DFT results

Si2SeS in P1 by r²SCAN+rVV10 => crystallographic density D<sub>x</sub> 2.974 g/cc, average nearest-neighbor distance 2.191 angstrom, lattice parameter a 5.205 angstrom, lattice parameter b 5.221 angstrom, lattice constant c 7.153 angstrom, average bond length from Se to its 2 closest atoms 2.298 angstrom
V<sub>3</sub>Cr<sub>5</sub>C<sub>4</sub>O<sub>4</sub> in Cm, No. 8 by PBEsol (remark: doubtful: the cells may be in different spin or electronic states, so their differences needn't come from the stated change) => crystallographic density D<sub>x</sub> 6.142 g/cc, average nearest-neighbor distance 1.981 angstrom, lattice parameter a 19.87 angstrom, lattice parameter b 2.918 angstrom, lattice constant c 5.056 angstrom, β (conventional cell) 104.6 deg